DFT results

With r²SCAN, we obtain for pyrochlore Lu2V2O7 a wavenumber of the lowest-lying optical phonon at the Brillouin zone centre (negative if imaginary) of -72.80 cm^-1.

With vdW-DF2, we obtain for ordered Al0.5In0.25Ga0.25As0.25Sb0.75 (space group Amm2) (fixed Al2InGaPSb3 cell) a wavenumber of the lowest-lying optical phonon at the Brillouin zone centre (negative if imaginary) of 32.71 cm^-1.

Calculations on ordered Cs2Si0.5Ge0.5S3 (space group Cm) with HSE yield a theoretical smallest valence-to-conduction band gap at the same k-point of 3.673 eV.

With HSE, we obtain for AlRuPdIn (space group F-43m) an atomic volume of 15.2 Å^3/atom.

Calculations on Ca2ZrSnN4 (space group P2/m) (at 4 GPa) with r²SCAN yield an atomic volume of 12.9 Å^3/atom.

With RS-DDH, we obtain for CaY2GeO6 (space group R-3) a theoretical Eg of 6.76 eV.

Calculations on Hg2CuSbS4 (space group I-42m) with r²SCAN (remark: without LO-TO splitting) yield a top zone-centre optical mode of 278 cm^-1.

Calculations on Nb3Mo3SnGe (space group R3) with HSE yield a D(E) averaged from about 0.2 eV below to about 0.2 eV above EF of 0.295 states/eV per atom.